Relaxed structures from a DFT study of interstitial He at the 1/2⟨111⟩ screw dislocation in Ta (Im-3m)

They can include metastable forms and reference structures, such as a clean host or a free molecule. Learned potentials proposed many of the starting structures, and made any amorphous part.

The defect in the dipole's cell (HeTa405), relaxed in PBEsol with the first 204 atoms held:
406
Lattice="20.1175 -20.9409 1.3583 20.1175 20.9409 -1.3583 0 0 8.5265" pbc="T T T"
Ta 20.804 17.443 -1.094
Ta 11.43 10.471 -0.601
Ta 15.443 8.143 -0.408
Ta 15.443 12.799 -0.393
Ta 19.458 5.823 -0.274
Ta 19.456 10.471 -0.34
Ta 19.46 15.12 -0.248
Ta 19.476 1.164 -0.065
Ta 6.075 5.815 -0.018
Ta 15.485 -1.178 0.117
Ta 10.098 3.543 0.249
Ta 4.705 -1.177 0.336
Ta 10.095 8.146 0.263
Ta 27.535 -3.488 0.415
Ta 27.534 -8.144 0.534
Ta 14.115 5.815 0.529
Ta 14.104 10.471 0.475
Ta 18.118 8.146 0.607
Ta 18.118 12.797 0.62
Ta 8.746 1.156 0.714
Ta 4.737 3.485 0.741
Ta 22.138 15.115 0.682
Ta 31.557 -5.825 0.795
Ta 18.129 3.491 0.756
Ta 18.13 17.451 0.797
Ta 14.124 1.143 0.868
Ta 22.152 1.173 0.875
Ta 18.154 -1.172 1.024
Ta 22.176 -3.49 1.143
Ta 8.749 5.826 1.104
Ta 3.366 -3.504 1.169
Ta 7.351 -1.213 1.179
Ta 26.201 -10.47 1.424
Ta 26.191 -5.814 1.37
Ta 12.771 8.145 1.365
Ta 12.771 12.797 1.38
Ta 3.385 1.16 1.489
Ta 12.771 3.489 1.484
Ta 16.779 10.472 1.513
Ta 30.212 -8.145 1.636
Ta 10.096 -1.192 1.639
Ta 16.785 5.818 1.579
Ta 20.797 8.15 1.568
Ta 20.796 12.794 1.581
Ta 16.786 15.125 1.607
Ta 24.825 15.109 1.56
Ta 20.803 3.499 1.711
Ta 20.804 17.443 1.748
Ta 16.803 1.158 1.829
Ta 34.231 -5.815 1.916
Ta 7.421 3.49 1.853
Ta 6.049 -3.521 2.023
Ta 20.829 -1.164 1.964
Ta 24.853 -3.483 2.147
Ta 12.84 -1.213 2.105
Ta 20.847 -5.822 2.173
Ta 11.442 5.825 2.249
Ta 11.43 10.471 2.241
Ta 24.862 -12.799 2.291
Ta 24.862 -8.143 2.306
Ta 2.035 -1.172 2.281
Ta 6.066 1.143 2.444
Ta 15.443 8.143 2.435
Ta 15.443 12.799 2.449
Ta 28.875 -10.47 2.5
Ta 28.865 -5.824 2.492
Ta 19.456 10.471 2.502
Ta 11.444 1.152 2.59
Ta 15.453 3.483 2.594
Ta 19.458 5.823 2.568
Ta 19.46 15.12 2.594
Ta 19.476 1.164 2.777
Ta 6.075 5.815 2.825
Ta 23.503 -1.157 2.912
Ta 19.502 -3.498 3.03
Ta 15.485 -1.178 2.959
Ta 10.098 3.543 3.091
Ta 10.095 8.146 3.105
Ta 23.52 -5.817 3.162
Ta 4.705 -1.177 3.178
Ta 27.535 -3.488 3.257
Ta 14.104 10.471 3.317
Ta 27.534 -12.796 3.361
Ta 27.534 -8.144 3.376
Ta 14.115 5.815 3.371
Ta 18.118 8.146 3.449
Ta 18.118 12.796 3.462
Ta 22.138 15.115 3.524
Ta 31.557 -5.825 3.637
Ta 8.746 1.156 3.556
Ta 4.737 3.485 3.583
Ta 18.129 3.491 3.598
Ta 18.13 17.451 3.639
Ta 14.124 1.143 3.71
Ta 22.152 1.173 3.717
Ta 18.154 -1.172 3.866
Ta 8.749 5.826 3.946
Ta 3.366 -3.504 4.011
Ta 22.176 -3.49 3.985
Ta 7.351 -1.213 4.021
Ta 26.191 -5.814 4.212
Ta 12.771 8.145 4.207
Ta 12.771 12.797 4.222
Ta 26.201 -10.47 4.266
Ta 3.385 1.16 4.331
Ta 12.771 3.489 4.326
Ta 16.785 5.818 4.422
Ta 20.797 8.15 4.41
Ta 16.779 10.472 4.355
Ta 20.796 12.794 4.423
Ta 16.786 15.125 4.449
Ta 24.825 15.109 4.402
Ta 30.211 -8.145 4.478
Ta 10.096 -1.192 4.481
Ta 20.803 3.499 4.553
Ta 20.804 17.443 4.59
Ta 16.803 1.158 4.671
Ta 7.421 3.49 4.695
Ta 34.231 -5.815 4.759
Ta 20.829 -1.164 4.806
Ta 6.049 -3.521 4.865
Ta 12.84 -1.213 4.947
Ta 20.846 -5.822 5.015
Ta 24.853 -3.483 4.989
Ta 24.862 -12.799 5.134
Ta 24.862 -8.143 5.149
Ta 2.035 -1.172 5.123
Ta 11.441 5.825 5.091
Ta 11.43 10.471 5.083
Ta 28.875 -10.47 5.342
Ta 28.864 -5.824 5.334
Ta 6.066 1.143 5.286
Ta 15.443 8.143 5.277
Ta 19.456 10.471 5.344
Ta 15.443 12.799 5.292
Ta 11.444 1.152 5.432
Ta 15.453 3.483 5.436
Ta 19.458 5.823 5.41
Ta 19.46 15.12 5.436
Ta 19.476 1.164 5.619
Ta 6.075 5.815 5.667
Ta 15.485 -1.178 5.801
Ta 23.503 -1.157 5.754
Ta 19.502 -3.498 5.872
Ta 10.098 3.543 5.934
Ta 10.094 8.146 5.947
Ta 23.52 -5.817 6.004
Ta 4.705 -1.177 6.02
Ta 27.535 -3.488 6.099
Ta 27.534 -12.796 6.204
Ta 27.534 -8.144 6.218
Ta 14.115 5.815 6.213
Ta 14.104 10.471 6.159
Ta 18.118 8.146 6.291
Ta 18.118 12.796 6.304
Ta 8.746 1.156 6.398
Ta 4.736 3.485 6.425
Ta 18.129 3.491 6.441
Ta 22.138 15.115 6.365
Ta 31.557 -5.825 6.479
Ta 18.13 17.451 6.481
Ta 14.124 1.143 6.553
Ta 22.152 1.173 6.559
Ta 18.154 -1.172 6.708
Ta 22.176 -3.49 6.827
Ta 8.749 5.826 6.788
Ta 3.366 -3.504 6.854
Ta 7.351 -1.213 6.863
Ta 12.771 8.145 7.049
Ta 26.201 -10.47 7.108
Ta 26.191 -5.814 7.054
Ta 12.771 12.797 7.063
Ta 3.385 1.16 7.173
Ta 12.771 3.489 7.168
Ta 16.779 10.472 7.197
Ta 24.825 15.109 7.244
Ta 30.211 -8.145 7.32
Ta 10.096 -1.192 7.323
Ta 16.785 5.818 7.263
Ta 20.797 8.15 7.252
Ta 20.796 12.794 7.264
Ta 16.786 15.125 7.291
Ta 20.803 3.499 7.395
Ta 16.803 1.158 7.513
Ta 7.421 3.49 7.536
Ta 34.231 -5.815 7.6
Ta 20.829 -1.164 7.649
Ta 6.049 -3.521 7.707
Ta 24.853 -3.483 7.831
Ta 12.839 -1.213 7.789
Ta 20.847 -5.822 7.858
Ta 11.442 5.825 7.933
Ta 24.862 -12.799 7.976
Ta 24.862 -8.143 7.991
Ta 2.035 -1.172 7.965
Ta 6.066 1.143 8.128
Ta 28.875 -10.47 8.185
Ta 28.865 -5.824 8.176
Ta 11.444 1.152 8.274
Ta 15.453 3.483 8.277
Ta 23.503 -1.157 8.596
Ta 19.502 -3.498 8.715
Ta 23.52 -5.817 8.846
Ta 27.534 -12.796 9.046
Ta 27.51 10.473 -0.531
Ta 23.478 8.152 -0.363
Ta 23.478 12.794 -0.354
Ta 23.48 3.507 -0.217
Ta 34.259 3.504 -0.128
Ta 19.478 19.777 -0.011
Ta 30.202 1.187 0.263
Ta 30.197 5.83 0.275
Ta 36.923 -1.162 0.408
Ta 11.452 -3.508 0.51
Ta 26.166 8.152 0.489
Ta 26.169 12.793 0.497
Ta 11.448 -8.152 0.599
Ta 26.163 3.519 0.644
Ta 22.137 10.472 0.596
Ta 32.957 1.195 0.713
Ta 22.136 5.828 0.661
Ta 7.401 -5.834 0.892
Ta 26.179 -1.143 1.03
Ta 32.906 5.816 1.004
Ta 18.17 -15.118 1.215
Ta 18.169 -5.826 1.237
Ta 35.57 -3.486 1.158
Ta 31.558 -1.164 1.179
Ta 22.192 -12.796 1.278
Ta 18.176 -10.465 1.302
Ta 22.191 -8.143 1.292
Ta 14.141 -3.518 1.258
Ta 28.856 8.155 1.301
Ta 14.14 -12.783 1.398
Ta 14.138 -8.146 1.411
Ta 28.849 3.507 1.393
Ta 24.821 5.832 1.544
Ta 24.82 10.473 1.479
Ta 10.089 -10.468 1.635
Ta 10.096 -5.831 1.634
Ta 35.604 1.173 1.558
Ta 30.208 -3.544 1.651
Ta 24.82 1.179 1.784
Ta 20.832 -19.779 1.906
Ta 31.57 3.492 1.984
Ta 16.832 -17.44 2.084
Ta 20.849 -15.12 2.144
Ta 16.824 -3.506 2.118
Ta 28.859 -1.151 2.14
Ta 31.557 8.159 2.081
Ta 16.833 -12.789 2.249
Ta 20.854 -10.469 2.238
Ta 16.826 -8.149 2.259
Ta 34.241 -1.148 2.296
Ta 27.508 10.478 2.309
Ta 12.79 -10.472 2.43
Ta 12.789 -5.836 2.38
Ta 27.515 5.833 2.36
Ta 38.275 1.171 2.458
Ta 23.475 8.151 2.479
Ta 23.478 12.794 2.487
Ta 27.466 1.21 2.638
Ta 23.48 3.507 2.624
Ta 8.747 -8.152 2.666
Ta 34.276 3.491 2.698
Ta 8.739 -3.507 2.763
Ta 19.478 19.776 2.831
Ta 32.886 -3.493 2.889
Ta 19.507 -17.443 2.99
Ta 23.521 -15.125 3.134
Ta 30.208 1.185 3.105
Ta 30.2 5.831 3.118
Ta 15.496 -15.114 3.169
Ta 19.514 -12.793 3.158
Ta 23.528 -10.47 3.227
Ta 19.511 -8.147 3.171
Ta 15.482 -5.832 3.198
Ta 15.487 -10.467 3.255
Ta 36.922 -1.16 3.251
Ta 26.158 8.151 3.329
Ta 26.164 12.795 3.339
Ta 11.441 -8.149 3.441
Ta 11.451 -3.508 3.352
Ta 22.136 10.473 3.437
Ta 26.165 3.518 3.484
Ta 22.135 5.827 3.503
Ta 32.956 1.199 3.56
Ta 7.401 -5.835 3.734
Ta 32.921 5.733 3.718
Ta 22.179 -17.451 3.943
Ta 26.18 -1.143 3.873
Ta 35.571 -3.486 4
Ta 31.56 -1.166 4.022
Ta 18.179 -15.116 4.054
Ta 22.19 -12.795 4.12
Ta 18.175 -10.469 4.142
Ta 22.191 -8.144 4.133
Ta 18.168 -5.825 4.079
Ta 14.14 -3.519 4.101
Ta 28.816 8.166 4.142
Ta 14.159 -12.781 4.218
Ta 28.853 3.509 4.237
Ta 14.13 -8.149 4.253
Ta 24.816 10.475 4.322
Ta 35.602 1.175 4.407
Ta 24.817 5.831 4.386
Ta 10.078 -10.461 4.475
Ta 10.096 -5.827 4.476
Ta 30.208 -3.545 4.493
Ta 24.82 1.178 4.625
Ta 20.832 -19.778 4.749
Ta 31.562 3.5 4.825
Ta 16.836 -17.439 4.927
Ta 31.418 8.263 4.903
Ta 20.852 -15.121 4.986
Ta 16.823 -3.506 4.959
Ta 28.859 -1.151 4.982
Ta 16.839 -12.788 5.088
Ta 20.856 -10.467 5.079
Ta 16.827 -8.145 5.101
Ta 34.241 -1.151 5.137
Ta 12.787 -5.833 5.223
Ta 27.506 5.833 5.206
Ta 27.495 10.482 5.155
Ta 12.786 -10.463 5.268
Ta 38.275 1.17 5.299
He 32.905 6.995 5.268
Ta 23.474 8.151 5.322
Ta 23.478 12.794 5.329
Ta 8.741 -8.145 5.503
Ta 27.464 1.211 5.479
Ta 23.48 3.507 5.467
Ta 8.739 -3.506 5.606
Ta 34.262 3.513 5.56
Ta 32.885 -3.493 5.732
Ta 19.478 19.776 5.673
Ta 19.508 -17.444 5.834
Ta 30.206 1.189 5.943
Ta 15.511 -15.114 6.007
Ta 23.522 -15.125 5.976
Ta 19.52 -12.792 5.996
Ta 19.514 -8.145 6.014
Ta 15.481 -5.829 6.04
Ta 30.18 5.831 5.966
Ta 23.53 -10.47 6.07
Ta 15.505 -10.446 6.094
Ta 36.921 -1.161 6.092
Ta 11.451 -3.507 6.194
Ta 26.158 8.153 6.176
Ta 26.165 12.795 6.182
Ta 11.443 -8.145 6.282
Ta 26.16 3.518 6.326
Ta 22.134 5.827 6.345
Ta 22.135 10.473 6.28
Ta 32.958 1.203 6.397
Ta 7.401 -5.833 6.577
Ta 26.18 -1.143 6.715
Ta 22.178 -17.451 6.785
Ta 35.57 -3.487 6.842
Ta 32.889 5.738 6.816
Ta 18.178 -15.12 6.897
Ta 18.17 -5.824 6.921
Ta 14.142 -3.518 6.943
Ta 31.56 -1.161 6.864
Ta 22.192 -12.795 6.962
Ta 18.186 -10.461 6.984
Ta 22.191 -8.144 6.976
Ta 28.849 8.159 6.989
Ta 14.265 -12.687 7.109
Ta 14.134 -8.143 7.097
Ta 28.84 3.51 7.078
Ta 35.603 1.168 7.244
Ta 24.816 5.832 7.229
Ta 24.817 10.475 7.164
Ta 10.065 -10.444 7.325
Ta 10.097 -5.829 7.318
Ta 30.208 -3.543 7.335
Ta 24.818 1.178 7.468
Ta 20.832 -19.779 7.591
Ta 31.548 3.481 7.682
Ta 16.827 -17.44 7.767
Ta 20.851 -15.121 7.828
Ta 16.824 -3.505 7.801
Ta 28.859 -1.151 7.825
Ta 31.539 8.16 7.786
Ta 16.865 -12.781 7.937
Ta 20.856 -10.467 7.922
Ta 16.83 -8.143 7.947
Ta 34.242 -1.151 7.979
Ta 27.507 5.837 8.048
Ta 12.791 -10.462 8.121
Ta 12.79 -5.832 8.063
Ta 38.274 1.168 8.14
Ta 8.745 -8.147 8.35
Ta 27.462 1.211 8.321
Ta 8.74 -3.508 8.448
Ta 32.885 -3.494 8.573
Ta 19.504 -17.444 8.675
Ta 23.521 -15.125 8.818
Ta 19.519 -12.793 8.844
Ta 15.493 -15.113 8.854
Ta 15.495 -10.463 8.94
Ta 23.528 -10.47 8.912
Ta 19.515 -8.145 8.856
Ta 15.483 -5.828 8.883
Ta 22.178 -17.451 9.628

The defect in the dipole's cell (HeTa405), relaxed in PBEsol with the first 198 atoms held:
406
Lattice="20.1175 -20.9409 1.3583 20.1175 20.9409 -1.3583 0 0 8.5265" pbc="T T T"
Ta 20.804 17.443 -1.094
Ta 15.443 8.143 -0.408
Ta 23.48 12.792 -0.355
Ta 19.456 10.471 -0.34
Ta 19.46 15.12 -0.248
Ta 6.075 5.815 -0.018
Ta 15.485 -1.178 0.117
Ta 10.098 3.543 0.249
Ta 4.705 -1.177 0.336
Ta 10.095 8.146 0.263
Ta 11.452 -3.509 0.509
Ta 14.115 5.815 0.529
Ta 14.104 10.471 0.475
Ta 26.17 12.791 0.496
Ta 11.443 -8.153 0.598
Ta 18.118 8.146 0.607
Ta 22.138 10.472 0.596
Ta 18.118 12.797 0.62
Ta 8.746 1.156 0.714
Ta 4.737 3.485 0.741
Ta 22.138 15.115 0.682
Ta 7.401 -5.836 0.891
Ta 14.124 1.143 0.868
Ta 8.749 5.826 1.104
Ta 18.168 -5.827 1.238
Ta 3.366 -3.504 1.169
Ta 7.351 -1.213 1.179
Ta 22.187 -12.796 1.279
Ta 18.167 -10.471 1.303
Ta 14.141 -3.52 1.258
Ta 14.135 -8.151 1.41
Ta 12.771 8.145 1.365
Ta 3.385 1.16 1.489
Ta 12.771 3.489 1.484
Ta 16.779 10.472 1.513
Ta 10.095 -5.832 1.634
Ta 10.096 -1.192 1.639
Ta 16.785 5.818 1.579
Ta 20.796 12.794 1.581
Ta 24.825 15.109 1.56
Ta 20.804 17.443 1.748
Ta 16.803 1.158 1.829
Ta 20.829 -19.777 1.908
Ta 7.421 3.49 1.853
Ta 6.049 -3.521 2.023
Ta 20.845 -15.119 2.147
Ta 16.823 -3.507 2.117
Ta 12.84 -1.213 2.105
Ta 20.849 -10.471 2.239
Ta 11.442 5.825 2.249
Ta 24.862 -12.799 2.291
Ta 16.826 -8.151 2.261
Ta 2.035 -1.172 2.281
Ta 12.789 -5.837 2.379
Ta 6.066 1.143 2.444
Ta 15.443 8.143 2.435
Ta 19.456 10.471 2.502
Ta 23.48 12.792 2.488
Ta 11.444 1.152 2.59
Ta 15.453 3.483 2.594
Ta 19.46 15.12 2.594
Ta 8.746 -8.153 2.663
Ta 8.739 -3.509 2.764
Ta 6.075 5.815 2.825
Ta 15.485 -1.178 2.959
Ta 23.519 -15.124 3.134
Ta 10.098 3.543 3.091
Ta 10.095 8.146 3.105
Ta 19.509 -12.793 3.16
Ta 23.526 -10.471 3.228
Ta 19.508 -8.149 3.173
Ta 15.482 -5.833 3.197
Ta 4.705 -1.177 3.178
Ta 15.481 -10.47 3.261
Ta 14.104 10.471 3.317
Ta 26.17 12.791 3.339
Ta 27.534 -12.796 3.361
Ta 11.443 -8.153 3.44
Ta 11.452 -3.509 3.352
Ta 14.115 5.815 3.371
Ta 18.118 8.146 3.449
Ta 22.138 10.472 3.438
Ta 18.118 12.796 3.462
Ta 22.138 15.115 3.524
Ta 8.746 1.156 3.556
Ta 4.737 3.485 3.583
Ta 7.401 -5.836 3.733
Ta 14.124 1.143 3.71
Ta 22.175 -17.45 3.944
Ta 8.749 5.826 3.946
Ta 3.366 -3.504 4.011
Ta 7.351 -1.213 4.021
Ta 22.187 -12.796 4.121
Ta 18.167 -10.471 4.145
Ta 18.168 -5.827 4.08
Ta 14.141 -3.52 4.1
Ta 12.771 8.145 4.207
Ta 14.135 -8.151 4.252
Ta 3.385 1.16 4.331
Ta 12.771 3.489 4.326
Ta 16.785 5.818 4.422
Ta 16.779 10.472 4.355
Ta 20.796 12.794 4.423
Ta 24.825 15.109 4.402
Ta 10.095 -5.832 4.476
Ta 10.096 -1.192 4.481
Ta 20.804 17.443 4.59
Ta 16.803 1.158 4.671
Ta 7.421 3.49 4.695
Ta 20.829 -19.777 4.751
Ta 6.049 -3.521 4.865
Ta 12.84 -1.213 4.947
Ta 20.845 -15.119 4.989
Ta 16.823 -3.507 4.959
Ta 24.862 -12.799 5.134
Ta 20.849 -10.471 5.081
Ta 16.826 -8.151 5.103
Ta 2.035 -1.172 5.123
Ta 11.441 5.825 5.091
Ta 12.789 -5.837 5.221
Ta 6.066 1.143 5.286
Ta 15.443 8.143 5.277
Ta 19.456 10.471 5.344
Ta 23.48 12.792 5.33
Ta 11.444 1.152 5.432
Ta 15.453 3.483 5.436
Ta 19.46 15.12 5.436
Ta 8.746 -8.153 5.505
Ta 8.739 -3.509 5.606
Ta 6.075 5.815 5.667
Ta 15.485 -1.178 5.801
Ta 10.098 3.543 5.934
Ta 10.094 8.146 5.947
Ta 23.519 -15.124 5.976
Ta 19.509 -12.793 6.002
Ta 19.508 -8.149 6.015
Ta 15.482 -5.833 6.039
Ta 4.705 -1.177 6.02
Ta 15.481 -10.47 6.103
Ta 23.526 -10.471 6.07
Ta 27.534 -12.796 6.204
Ta 11.452 -3.509 6.194
Ta 14.115 5.815 6.213
Ta 14.104 10.471 6.159
Ta 26.17 12.791 6.181
Ta 11.443 -8.153 6.282
Ta 18.118 8.146 6.291
Ta 22.138 10.472 6.28
Ta 18.118 12.796 6.304
Ta 8.746 1.156 6.398
Ta 4.736 3.485 6.425
Ta 22.138 15.115 6.365
Ta 7.401 -5.836 6.575
Ta 14.124 1.143 6.553
Ta 22.175 -17.45 6.786
Ta 8.749 5.826 6.788
Ta 18.168 -5.827 6.922
Ta 3.366 -3.504 6.854
Ta 14.141 -3.52 6.942
Ta 7.351 -1.213 6.863
Ta 22.187 -12.796 6.963
Ta 18.167 -10.471 6.987
Ta 12.771 8.145 7.049
Ta 14.135 -8.151 7.094
Ta 3.385 1.16 7.173
Ta 12.771 3.489 7.168
Ta 16.779 10.472 7.197
Ta 24.825 15.109 7.244
Ta 10.095 -5.832 7.318
Ta 10.096 -1.192 7.323
Ta 16.785 5.818 7.263
Ta 20.796 12.794 7.264
Ta 16.803 1.158 7.513
Ta 7.421 3.49 7.536
Ta 20.829 -19.777 7.593
Ta 6.049 -3.521 7.707
Ta 20.845 -15.119 7.831
Ta 16.823 -3.507 7.802
Ta 12.839 -1.213 7.789
Ta 20.849 -10.471 7.924
Ta 16.826 -8.151 7.946
Ta 11.442 5.825 7.933
Ta 24.862 -12.799 7.976
Ta 2.035 -1.172 7.965
Ta 12.789 -5.837 8.063
Ta 6.066 1.143 8.128
Ta 8.746 -8.153 8.347
Ta 11.444 1.152 8.274
Ta 15.453 3.483 8.277
Ta 8.739 -3.509 8.448
Ta 23.519 -15.124 8.819
Ta 19.508 -12.793 8.845
Ta 15.481 -10.47 8.946
Ta 23.526 -10.471 8.913
Ta 19.508 -8.149 8.858
Ta 15.482 -5.833 8.882
Ta 27.534 -12.796 9.046
Ta 22.175 -17.45 9.629
Ta 11.432 10.467 -0.601
Ta 27.516 10.474 -0.533
Ta 23.478 8.155 -0.365
Ta 15.445 12.798 -0.394
Ta 19.456 5.824 -0.275
Ta 23.463 3.517 -0.221
Ta 19.474 1.164 -0.066
Ta 34.263 3.531 -0.119
Ta 19.477 19.777 -0.009
Ta 23.498 -1.161 0.075
Ta 30.29 1.249 0.305
Ta 30.21 5.841 0.255
Ta 27.517 -3.542 0.432
Ta 36.924 -1.161 0.413
Ta 27.533 -8.154 0.535
Ta 26.17 8.157 0.484
Ta 26.133 3.545 0.64
Ta 22.131 5.833 0.658
Ta 31.561 -5.836 0.797
Ta 32.981 1.226 0.756
Ta 18.126 3.49 0.756
Ta 18.131 17.45 0.798
Ta 22.141 1.173 0.877
Ta 18.152 -1.173 1.024
Ta 26.177 -1.153 1.047
Ta 32.911 5.848 1.006
Ta 22.174 -3.49 1.144
Ta 18.17 -15.113 1.219
Ta 35.572 -3.488 1.156
Ta 31.559 -1.158 1.178
Ta 22.187 -8.144 1.293
Ta 28.864 8.158 1.294
Ta 14.137 -12.787 1.401
Ta 26.2 -10.473 1.426
Ta 26.183 -5.824 1.375
Ta 28.853 3.522 1.364
Ta 12.771 12.797 1.378
Ta 24.819 5.841 1.541
Ta 24.825 10.472 1.478
Ta 10.094 -10.467 1.626
Ta 30.212 -8.153 1.637
Ta 30.199 -3.548 1.64
Ta 35.613 1.179 1.573
Ta 20.795 8.152 1.567
Ta 16.787 15.124 1.606
Ta 20.795 3.503 1.71
Ta 24.81 1.187 1.773
Ta 34.233 -5.817 1.915
Ta 20.825 -1.166 1.965
Ta 31.581 3.529 1.965
Ta 16.828 -17.433 2.091
Ta 31.561 8.16 2.075
Ta 20.845 -5.822 2.174
Ta 24.846 -3.478 2.154
Ta 28.864 -1.163 2.191
Ta 11.431 10.47 2.24
Ta 16.827 -12.789 2.254
Ta 24.86 -8.145 2.31
Ta 34.243 -1.147 2.301
Ta 27.521 5.841 2.35
Ta 27.516 10.473 2.309
Ta 12.789 -10.469 2.43
Ta 15.444 12.799 2.448
Ta 28.875 -10.473 2.501
Ta 28.864 -5.83 2.494
Ta 38.274 1.173 2.463
Ta 23.478 8.155 2.476
Ta 27.456 1.222 2.628
Ta 23.471 3.513 2.622
Ta 19.455 5.824 2.567
Ta 34.265 3.524 2.725
Ta 19.474 1.164 2.777
Ta 19.478 19.777 2.834
Ta 32.884 -3.492 2.885
Ta 23.496 -1.157 2.916
Ta 19.503 -17.442 2.995
Ta 19.501 -3.499 3.031
Ta 30.238 1.207 3.046
Ta 30.21 5.846 3.099
Ta 15.487 -15.104 3.183
Ta 23.518 -5.818 3.165
Ta 27.531 -3.492 3.267
Ta 36.924 -1.16 3.256
Ta 26.17 8.155 3.327
Ta 27.533 -8.148 3.378
Ta 26.154 3.53 3.476
Ta 22.133 5.832 3.501
Ta 31.557 -5.825 3.634
Ta 32.963 1.219 3.594
Ta 18.128 3.49 3.598
Ta 18.133 17.45 3.64
Ta 22.147 1.174 3.715
Ta 32.91 5.844 3.85
Ta 18.154 -1.173 3.867
Ta 26.178 -1.14 3.882
Ta 22.176 -3.49 3.988
Ta 35.572 -3.486 3.999
Ta 31.562 -1.156 4.022
Ta 18.171 -15.112 4.06
Ta 22.187 -8.145 4.135
Ta 28.862 8.16 4.137
Ta 14.138 -12.786 4.243
Ta 26.189 -5.817 4.217
Ta 28.852 3.525 4.205
Ta 12.774 12.793 4.22
Ta 26.2 -10.471 4.267
Ta 24.824 10.473 4.32
Ta 35.609 1.179 4.412
Ta 24.818 5.84 4.382
Ta 20.796 8.151 4.409
Ta 16.789 15.124 4.447
Ta 10.095 -10.466 4.469
Ta 30.212 -8.148 4.478
Ta 30.207 -3.541 4.481
Ta 24.803 1.182 4.617
Ta 20.799 3.5 4.552
Ta 34.233 -5.815 4.756
Ta 20.828 -1.165 4.808
Ta 31.582 3.537 4.802
Ta 16.828 -17.433 4.933
Ta 31.558 8.158 4.918
Ta 20.846 -5.823 5.016
Ta 24.852 -3.484 4.994
Ta 28.864 -1.149 5.015
Ta 16.826 -12.79 5.096
Ta 34.244 -1.145 5.144
Ta 11.431 10.468 5.082
Ta 24.861 -8.143 5.151
Ta 27.513 5.847 5.195
Ta 27.516 10.474 5.151
Ta 12.79 -10.47 5.272
Ta 28.876 -10.474 5.342
Ta 28.865 -5.833 5.332
Ta 38.273 1.173 5.306
Ta 23.479 8.153 5.319
Ta 15.445 12.799 5.291
Ta 27.442 1.238 5.426
Ta 19.456 5.823 5.409
Ta 23.475 3.513 5.463
Ta 19.472 1.163 5.619
Ta 34.264 3.524 5.566
Ta 32.895 -3.492 5.724
Ta 19.477 19.777 5.676
Ta 19.503 -17.442 5.837
Ta 23.505 -1.164 5.758
Ta 30.308 1.238 5.784
Ta 19.501 -3.5 5.873
Ta 30.208 5.844 5.942
Ta 15.487 -15.105 6.025
Ta 23.517 -5.819 6.006
Ta 27.536 -3.504 6.106
Ta 36.925 -1.161 6.097
Ta 27.534 -8.154 6.219
Ta 26.17 8.157 6.169
Ta 26.154 3.529 6.321
Ta 22.131 5.831 6.343
Ta 32.976 1.21 6.435
Ta 18.127 3.491 6.44
Ta 31.565 -5.838 6.473
Ta 18.132 17.45 6.482
Ta 22.145 1.17 6.557
Ta 18.154 -1.173 6.709
Ta 26.192 -1.14 6.722
Ta 32.905 5.84 6.695
Ta 22.175 -3.493 6.83
Ta 35.576 -3.487 6.841
Ta 18.169 -15.113 6.902
Ta 31.56 -1.17 6.866
Ta 22.186 -8.148 6.977
Ta 28.848 3.532 7.041
Ta 28.863 8.159 6.98
Ta 14.136 -12.788 7.085
Ta 26.199 -10.474 7.109
Ta 26.187 -5.826 7.054
Ta 12.773 12.792 7.063
Ta 24.817 5.84 7.221
Ta 24.824 10.473 7.162
Ta 10.094 -10.467 7.311
Ta 30.213 -8.156 7.32
Ta 30.232 -3.597 7.325
Ta 35.608 1.179 7.254
Ta 20.795 8.152 7.252
Ta 16.788 15.123 7.29
Ta 20.796 3.501 7.394
He 29.076 0.604 7.495
Ta 24.785 1.185 7.464
Ta 34.235 -5.817 7.6
Ta 20.827 -1.167 7.65
Ta 31.574 3.522 7.659
Ta 16.827 -17.432 7.776
Ta 24.848 -3.484 7.833
Ta 31.559 8.159 7.76
Ta 16.826 -12.789 7.938
Ta 20.846 -5.823 7.859
Ta 28.852 -1.355 7.907
Ta 24.86 -8.146 7.993
Ta 34.245 -1.149 7.987
Ta 27.516 5.845 8.035
Ta 12.79 -10.469 8.113
Ta 38.275 1.173 8.148
Ta 28.875 -10.475 8.185
Ta 28.865 -5.852 8.178
Ta 27.347 1.243 8.364
Ta 32.892 -3.497 8.572
Ta 19.503 -17.441 8.679
Ta 19.501 -3.499 8.715
Ta 23.517 -5.817 8.847
Ta 15.486 -15.104 8.867
